Simulation summary

1. P5N5Cl10 (P1, triclinic): r²SCAN+D4 heat of formation -0.8 eV atom⁻¹; vs expt.: P3N3Cl6 (Pnma): formation enthalpy -194.1 kcal/mol (relative to white phosphorus)
2. ordered Ba0.5Sr0.5O (P4/nmm, tetragonal): DFT-r2SCAN magnetization M 0.0 μ_B/atom
3. sodium selenate (Fddd, orthorhombic): DFT-PBE heat of formation -1.4 eV atom⁻¹; vs expt.: formation enthalpy -1080 kJ/mol, or -1.599 eV/atom (orthorhombic, 298 K)
4. ScKGeS4 (P21, monoclinic): r²SCAN+rVV10 crystallographic density D_x 2.89 g/cm^3, energy above the lowest-energy combination of other phases 37 meV per atom, cohesive energy E_c 4.41 eV atom⁻¹
5. GaMn6Nb5Sc (R3m, rhombohedral): DFT-r2SCAN magnetization M 0.0 μ_B/atom
6. Ta4Co3 (I-43d): DFT-PBE magnetization M 0.0 μ_B/atom
7. HgPd5Se (P4/mmm, tetragonal): DFT-PBE magnetization M 0.0 μ_B/atom
8. Al6Cu3Ir (P3m1, trigonal): DFT-r2SCAN atomic volume 15 A^3/atom
9. Li6Al (R-3m): DFT-PBE atomic volume 18 A^3/atom
10. PtYAs (P63/mmc, hexagonal): the RPA on formation and cohesion (on PBEsol's orbitals) RPA formation energy -1.32 eV atom⁻¹
11. BeCN2 (Pna21): r²SCAN+rVV10 calculated electronic band gap 6.0 eV
12. BaZr(BO3)2 (P63/m): r²SCAN+rVV10 crystallographic density D_x 4.41 g/cm^3, energy above the lowest-energy combination of other phases -7 meV per atom, cohesive energy E_c 7.00 eV atom⁻¹
13. NbAgSe2 (P63/mmc, hexagonal): DFT-PBE magnetization M 0.0 μ_B/atom
14. Ti2CdPbO6 (P-3, trigonal): DFT-r2SCAN shear modulus 27 GPa, Young's modulus (Y) 68 GPa
15. Ga2VO4(PO4) (C2): r²SCAN+U crystallographic density D_x 3.17 g/cm^3
16. TlCuZrTe3 (Cmcm): r²SCAN+rVV10 heat of formation -0.7 eV atom⁻¹